Within ωB97X-D3(BJ), gaseous Al(CH3S)Cl2 is found to have a μ_tot of 2.02 D. gaseous Ru(CH2CHCH2)2(SiH2Cl)Cl was studied in ωB97X-D3(BJ) (remark: a species has a lower, rearranged form), where its μ_tot equals 4.55 D. Within ωB97X-D3(BJ), gaseous Ti(N(CH3)2)2(NH2NH)Cl is found to have a μ_tot of 4.17 D. Within rev-vdW-DF2, gaseous Ca(C11H14F6NO3)2 (C11H14F6NO3 has SMILES CCOCCOCCN=C(C=C([O-])C(F)(F)F)C(F)(F)F) (from the crystal with space group P21, 4 formula units per primitive cell, hypothetical packing copied from the Ba analogue) is found to have a total dipole moment μ_tot of 11.97 D, a ⟨Ca–O⟩ of 2.450 angstrom and a ⟨Ca–N⟩ of 2.655 angstrom. gaseous InMe2(iPr-amd) (name: (N,N'-diisopropylacetamidinato)dimethylindium) was studied in ωB97M-V without VV10//ωB97X-D3(BJ), where its μ_tot equals 2.42 D. gaseous V(NCO)4 (name: tetrakis(isocyanato)vanadium) was studied in ωB97M-V without VV10//ωB97X-D3(BJ), where its μ_tot equals 0.01 D. Within ωB97M-V without VV10//ωB97X-D3(BJ), gaseous La(NHMe)3 (name: tris(methylamido)lanthanum) is found to have a μ_tot of 0.01 D. gaseous Os(cod)(C6H4F2) (C6H4F2 has SMILES Fc1ccc(F)cc1) (from the crystal with space group P212121, 4 formula units per primitive cell, hypothetical packing copied from the Ru analogue) was studied in rev-vdW-DF2, where its total dipole moment μ_tot equals 1.21 D and its ⟨Os–C⟩ equals 2.211 angstrom. Within ωB97X-D3(BJ), gaseous Ir(SiCl3)Cl2 is found to have a μ_tot of 1.01 D. gaseous Ti(NH2)2CpCl was studied in ωB97X-D3(BJ), where its μ_tot equals 3.63 D.